Compound	Space group	System	Functional	Remark	Result	experiment
hafnium zirconium selenide (HfZr2Se6)	P-3m1, No. 164	Sc_Zr center, 1 in 8	DFT (PBEsol)	doubtful: it includes the strain energy of another functional's geometry	substitution energy 0.01 eV	-
lutetium tantalum niobium oxide (Lu2TaNbO8)	P2, No. 3	-	DFT (PBE)	-	conduction-band effective mass 4.16 m0	-
NiIrGeSi	Pmc21, No. 26	-	DFT (PBEsol)	-	frequency of the lowest Γ-point optical mode (negative values denote imaginary frequencies) 101.1 1/cm	-
GeSc2Te4	I-4m2, No. 119	(100) face, 5.9 Å film	DFT (PBE)	-	valence band maximum below the vacuum level 5.01 eV	-
Na6SiTe	P-6m2, No. 187	(11-20) face, 5.3 Å film	DFT-LDA	-	density of states N(E) averaged over approximately EF ± 0.2 eV 0.231 states/eV per atom	-
WTeMoO9	P3m1, No. 156	-	DFT (PBEsol)	-	calculated density 5.600 g/cm³; average nearest-neighbour interatomic distance 1.892 angstrom; cell length a 5.363 angstrom; lattice parameter c 6.564 angstrom; avg. distance from W to its 6 NNs 1.899 angstrom; avg. distance from Te to its 6 NNs 1.900 angstrom	-
Ru-Pt compound Ru3Pt	Imm2, No. 44	(100) face, 8.1 Å film	DFT (r2SCAN)	-	density of states N(E) averaged over approximately EF ± 0.2 eV 1.377 states/eV per atom	-
Ca-Bi compound CaBi2	Cmcm, No. 63	(001) face, 11.3 Å film	DFT (r2SCAN)	-	surface energy per unit area 0.57 J/m²	-
ordered Cu2Sb0.25As0.75	Amm2, No. 38	-	DFT-LDA	-	density of states N(E) averaged over approximately EF ± 0.4 eV 0.312 states/eV per atom	-
stannite GaZn2CuSe4	-	-	DFT (PBEsol)	-	cell length a 5.614 angstrom; lattice parameter c 11.18 angstrom	-
Ti2CN	P4/mmm, No. 123	(110) face, 6.4 Å film	SevenNet-0 (machine-learned potential)	-	surface energy per unit area 1.63 J/m²	-
ordered W0.5Mo0.5B2	R3m, No. 160	Se_B center (site 2 of 4), 1 in 16	DFT (PBEsol)	doubtful: it includes the strain energy of another functional's geometry	substitution energy 3.81 eV	-
zinc-blende mercury(II) selenide	F-43m, No. 216	(110) face, 4.3 Å film	DFT (r2SCAN)	-	valence band maximum below the vacuum level 5.55 eV	HgSe (F-43m): ionisation energy 5.8 eV (photoelectric threshold)
Pt-Zn-Al compound Pt3Zn3Al2	Pm, No. 6	Si_Al center (12-fold site), 1 in 8	DFT (PBEsol)	-	substitution energy 0.83 eV	-
ordered SnSe0.25S1.75	P3m1, No. 156	2D slab, 2 layers	optB86b-vdW	doubtful	valence band maximum below the vacuum level 6.58 eV	-
TeSe2	C2, No. 5	-	r2SCAN+D3(BJ)	-	lattice parameter c 5.330 angstrom; calculated density 5.476 g/cm³; average nearest-neighbour interatomic distance 2.483 angstrom; avg. distance from Se to its 2 NNs 2.513 angstrom; avg. distance from Te to its 2 NNs 2.605 angstrom	-
InGaSbBi	R3m, No. 160	(11-20) face, 4.5 Å film	PBE+D3(BJ)	-	valence band maximum below the vacuum level 4.61 eV	-
plumbous oxide	Pmn21, No. 31	2D slab, 1 layer	r2SCAN+D3(BJ)	-	valence band maximum below the vacuum level 4.94 eV	-
magnesium aluminum boride (MgAlB4)	Immm, No. 71	(100) face, 7.6 Å film	DFT (PBEsol)	-	surface energy per unit area 2.79 J/m²	-
sodium bismuth disulfide	Fdd2, No. 43	(010) face, 8.7 Å film	DFT (PBE)	doubtful: it includes the strain energy of another functional's geometry	surface energy per unit area 0.24 J/m²	-
Bi4P2Te5Se	P3m1, No. 156	V_Bi× center (site 2 of 4), 36-atom cell, from the pure elements	DFT (PBEsol)	-	energy of formation 1.38 eV	-
B2 ruthenium monoaluminide	-	-	revPBE	-	density of states N(E) averaged over approximately EF ± 0.2 eV 0.773 states/eV per atom; average electron speed at the Fermi level 5.658 10⁵ m/s	-
alpha-quartz BeF2	P3121	-	r2SCAN+rVV10	doubtful: it includes the strain energy of another functional's geometry	heat of formation -3.53 eV/atom	formation enthalpy -1026.8 kJ/mol (quartz type, 298 K)
Y-Ir compound Y5Ir3	P4/ncc, No. 130	Zr_Y center (10-fold site), 1 in 20	DFT (r2SCAN)	-	cell length a 10.87 angstrom; lattice parameter c 6.361 angstrom; average nearest-neighbor distance at the 10-coordinate dopant site 3.076 angstrom; lattice volume change on a per-atom basis -0.753 %	-